Calculated properties

Q: What does r²SCAN give for tetragonal TiMo7 intermetallic (P4/mmm, No. 123)?
A: The absorption of a small sphere in water (400 to 700 nm) is 9.9 μm²/μm³ and the absorption of a small sphere in water (700 to 1350 nm) is 3.6 μm²/μm³.

Task: estimate the r²SCAN result for hexagonal CaIr2Ga9 intermetallic (P6/mmm, No. 191).
Answer: states at Fermi level with spin-orbit coupling 0.15 per eV per atom

Task: estimate the r²SCAN result for orthorhombic zirconium platinum nitride Zr3PtN (Cmcm, No. 63).
Answer: interband ε2 (0.5 eV) 43, interband ε2 (0.75 eV) 41, interband ε2 (1 eV) 32, interband ε2 (1.25 eV) 29, interband ε2 (1.5 eV) 27 and interband ε2 (2 eV) 20

Q: What does r²SCAN give for orthorhombic Y4Pt3Ga intermetallic (Pmm2, No. 25)?
A: The bulk modulus is 99 GPa.

Q: What does r²SCAN give for trigonal Sc3AgGa2 intermetallic (P-3m1, No. 164)?
A: The mean interband ε2 from 800 to 2500 nm is 23.

Task: estimate the r²SCAN result for rhombohedral SrNiCu2 intermetallic (R-3m, No. 166).
Answer: mean Bader charge (Sr) 1.35 e, mean Bader charge (Ni) -0.48 e and mean Bader charge (Cu) -0.44 e

Task: estimate the r2SCAN+rVV10 result for C8H5NO4 (Pna21).
Answer: field gradient Vzz (N) -2.55 ×10²¹ V/m², field gradient's asymmetry (N) 0.07, quadrupole coupling size (N) 1.26 MHz and highest NQR line (N) 0.967 MHz

Task: estimate the r²SCAN result for tetragonal Sr2Pt4GeSb3 (P-4m2, No. 115).
Answer: theoretical band gap with spin-orbit coupling 0.00 eV

Task: estimate the HSE result for tetragonal cadmium germanium nitride (I-42d, No. 122).
Answer: theoretical band gap 2.02 eV

Task: estimate the r2SCAN+rVV10 result for BaSrSeF2 (P4mm).
Answer: formation energy -3.40 eV per atom

Task: estimate the r2SCAN+rVV10 result for CaAg8Te6 (R-3).
Answer: field gradient Vzz (Ca) 0.64 ×10²¹ V/m², field gradient's asymmetry (Ca) 0.00, quadrupole coupling size (Ca) 0.627 MHz, highest NQR line (Ca) 0.134 MHz, field gradient Vzz (Te) -18.6 ×10²¹ V/m² and field gradient's asymmetry (Te) 0.54

Task: estimate the r2SCAN shifted to the HSE06 gap result for Na6OTe2 (P-3m1).
Answer: theoretical onset above band gap 0.19 eV, onset of direct absorption at 10 per μm 3.38 eV, direct absorption at 589 nm 0.00 per μm and efficiency of an ideal solar cell 0.5 μm thick by direct absorption 12.1 %

Q: What does r²SCAN give for orthorhombic Ca3Au2Zn intermetallic (Pnma, No. 62)?
A: The plasma frequency is 2.81 eV, the rms Fermi velocity is 3.55 ×10⁵ m/s, the resistivity times mean free path is 24.7 ×10⁻¹⁶ Ω m², the lowest plasma frequency is 2.11 eV, the highest plasma frequency is 3.45 eV and the resistivity times mean free path along best axis is 17.8 ×10⁻¹⁶ Ω m².

Task: estimate the r2SCAN+rVV10 result for rhombohedral KTl2SbCl6 (R3, No. 146).
Answer: formation energy -1.36 eV per atom

Task: estimate the HSE result for Cs3Fe2Cl8 (C2/m).
Answer: sizes of the largest moments within atomic spheres (Fe) 3.75 μB

Task: estimate the r²SCAN result for rhombohedral palladium silver silicide Pd2AgSi4 (R-3m, No. 166).
Answer: interband ε2 (3 eV) 12 and interband ε2 (5 eV) 5.9

Task: estimate the r2SCAN+rVV10 result for monoclinic C14H10Cl4Fe2N8 (P21/c, No. 14).
Answer: hole mass (along c) 9.5 m_e

Q: What does r²SCAN give for Na4Tl3CoO8 (R-3m)?
A: The volume is 12.4 Å³ per atom.

Task: estimate the r2SCAN+rVV10 result for orthorhombic rubidium europium chloride Rb2EuCl5 (Pnma, No. 62).
Answer: mean Bader basin volume (Rb) 26.2 Å³, mean Bader basin volume (Eu) 17.2 Å³ and mean Bader basin volume (Cl) 32.0 Å³

Task: estimate the r2SCAN+rVV10 result for rhombohedral YInTeSe (R3m, No. 160).
Answer: distance to the next valence band 1.10 eV

Q: What does r2SCAN+rVV10 give for triclinic C9H9ClN4O (P-1, No. 2)?
A: The electron density of states mass is 4.1 m_e, the effective density of conduction states at 300 K is 2.1e+20 per cm³, the distance to the next conduction band is 0.12 eV, the hole mass is 9.1 m_e, the hole density of states mass is 13 m_e and the effective density of valence states at 300 K is 1.2e+21 per cm³.

Q: What does r²SCAN give for rhombohedral magnesium gallium selenide Mg3Ga2Se6 (R3, No. 146)?
A: The r2SCAN gap without the coupling is 1.86 eV.

Task: estimate the r²SCAN result for tetragonal CaAu4Al2 intermetallic (I4/mmm, No. 139).
Answer: shear modulus 29.8 GPa, Young's modulus 82.2 GPa, Poisson ratio 0.38, density 11.5 g/cm³, hydrostatic bulk modulus 115 GPa and universal anisotropy index 1.4

Task: estimate the r²SCAN result for trigonal yttrium rhodium platinum silicide YRhPt2Si2 (P-3m1, No. 164).
Answer: mean Bader basin volume (Y) 14.7 Å³, mean Bader basin volume (Rh) 15.0 Å³, mean Bader basin volume (Pt) 24.0 Å³ and mean Bader basin volume (Si) 10.9 Å³